Simulation summary

amorphous InGaZnO4 generated with a cooling rate of 3 K/ps, O atom (bonded to 1 In, 1 Ga and 1 Zn; 3.17 Å from the defect) at an O vacancy holding one H (charge -1; as H on metal; the missing O was bonded to 3 In; nearest metals In at 1.9 Å, In at 1.9 Å, In at 2.0 Å, Zn at 2.9 Å and Ga at 3.5 Å)
functional: r2SCAN
remark: such values missed their lab check; a learned potential made the glass; metals trap two of the electrons, and in HSE06 such forms are almost never as stable as charge +1; includes a lasting rearrangement of the glass
¹⁷O quadrupolar coupling constant C_Q: 4.06 MHz
EFG tensor asymmetry: 0.35

polar orthorhombic (Pca21) HfO2 with B on 6.25% of the cation sites and compensating vacancies on 1.56% of the O sites, stress-free, one Hf30B2O63 SQS, homogeneous ferroelectric reversal, oxygen shifting across the cation planes via the Pbcm phase
functional: r2SCAN+rVV10
remark: this method missed its lab check; real films switch at far lower fields
homogeneous-switching coercive field from the path's steepest slope, forward: 37.8 MV/cm
intrinsic coercive field from max. dE/dP along the path, backward switching: 24.5 MV/cm